Computed values

formula; system; theory; remark; result
Ge(100)-(2×1):F with one F per dimer atom; etch step (*Ge)2(*GeF)GeF + H2O(g) → (*Ge)2GeF(OH) + *GeHF (H2O breaking the Ge-Ge dimer bond), 1.28 nm² supercell; HSE06-D3(BJ)//r²SCAN+rVV10; r2SCAN+rVV10 missed its lab check on barriers; "activation barrier (from the adsorbed state) 0.93 eV; transition-state energy (relative to the separated reactants) 0.30 eV; reverse barrier 0.88 eV"
α-cristobalite SiO2(101) surface with 4.9 single silanols/nm²; "etch step (*O)TiF3 + H2O(g) → *OH + TiF3(OH)(g) (H2O breaking the last Ti-O back bond; once the site has reacted with 2 HF; Ti in place of the reacting Si atom; the site also has a dative bond to *OH), 1.63 nm² supercell"; HSE06-D3(BJ)//r²SCAN+rVV10 with a ωB97M-V cluster correction; "r2SCAN+rVV10 missed its lab check on barriers; a higher saddle may lie on the way; the saddle covers only a later part of the step"; "activation barrier (from the adsorbed state) 1.04 eV; transition-state energy (relative to the separated reactants) 0.47 eV; overall barrier (largest rise from any state to a later one, desorption included) 1.43 eV"
Si(100)-(2×1):F with one F per dimer atom; "etch step F(g) → F (on the site's own Si), with the surface's Si-Si parted (the first reaction of F• near the Si-Si dimer bond of (*Si)2(*SiF)SiF; biaxially strained by -2%), 1.14 nm² supercell"; r²SCAN+rVV10; "this method missed its lab check on barriers; a barrierless path may exist; another bond may react more easily; semilocal DFT tends to lower or remove radicals' barriers; the etchant has already bound at the start; the saddle may be that of another motion"; "activation barrier (from the start of the path) 0.29 eV; transition-state energy (relative to the separated reactants) -3.05 eV"